Calculated properties

Calculations on an H atom (neighbours Ga at 1.60 Å (which has 3 O), Zn at 1.93 Å (3 O); nearest O at 2.77 and 2.82 Å) at an O vacancy holding one H (charge +1; as H on metal; the missing O was bonded to 1 Ga and 3 Zn; nearest metals Ga at 1.8 Å, Zn at 2.0 Å, Zn at 2.5 Å, Zn at 2.7 Å and Ga at 3.2 Å) in amorphous Ga-Zn oxide (Ga:Zn = 1:5) with HSE06 on r²SCAN geometries (remark: such values missed their lab check, which had only other elements; a learned potential made the glass) yield a quadrupole coupling C_Q of ²H of 0.069 MHz and a field-gradient asymmetry η of 0.22.
With HSE06 on r²SCAN geometries, we obtain for an H atom (neighbours Ga at 1.59 Å (which has 3 O), Ga at 2.14 Å (2 O); nearest O at 2.64 and 2.78 Å) at an O vacancy holding one H (charge -1; as H on metal; the missing O was bonded to 2 Ga and 1 Zn; nearest metals Ga at 1.8 Å, Ga at 1.8 Å, Zn at 2.4 Å, Zn at 3.0 Å and Zn at 3.3 Å) in amorphous Ga-Zn mixed oxide with a molar Ga-to-Zn ratio of 1:1 (remark: such values missed their lab check, which had only other elements; a learned potential made the glass; metals trap two of the electrons) a quadrupole coupling C_Q of ²H of 0.079 MHz and a field-gradient asymmetry η of 0.04.